## Nb2SrBa3O9 (space group P-3m1), (0001) biaxial strain, ε = +2.4%
r2SCAN results
out-of-plane strain normal to (0001): -2.873 %

## TiHfSe2Te2 (space group P3m1), (0001) biaxial strain, ε = +1%
r2SCAN+rVV10 results
out-of-plane strain normal to (0001): -0.646 %

## Cu3Pt2 (space group R-3m), (0001) biaxial strain, ε = -1.2%
r2SCAN results
out-of-plane strain normal to (0001): 1.086 %

## ordered Si0.5Ge0.5 (space group R-3m), (0001) biaxial strain, ε = -0.75%
r2SCAN results
out-of-plane strain normal to (0001): 0.271 %

## Al4P2AsSb (space group R3m), (0001) biaxial strain, ε = -1.5%
r2SCAN results
out-of-plane strain normal to (0001): 0.745 %

## MAX-phase GaMo2C, (0001) biaxial strain, ε = +1%
r2SCAN results
out-of-plane strain normal to (0001): -1.117 %

## LiCaRuGa3 (space group R3m), -0.75% biaxial strain in the (0001) plane
r2SCAN results
out-of-plane strain normal to (0001): 0.462 %

## Ca3S2Te (space group P-3m1), (0001) biaxial strain, ε = -1.5%
r2SCAN results
out-of-plane strain normal to (0001): 1.072 %

## zinc metagermanate ilmenite, (0001) biaxial strain, ε = +1.2%
r2SCAN results
out-of-plane strain normal to (0001): -0.859 %

## PtHfSSe3 (space group P3m1), (0001) biaxial strain, ε = +1.5%
HSE06+D3 results
out-of-plane strain normal to (0001): -1.398 %

## AlNb2C (space group R-3m), (0001) biaxial strain, ε = -1.5%
r2SCAN results
out-of-plane strain normal to (0001): 1.235 %

## GaTaTiC (space group P-3m1), (0001) biaxial strain, ε = -1.5%
r2SCAN results
out-of-plane strain normal to (0001): 1.006 %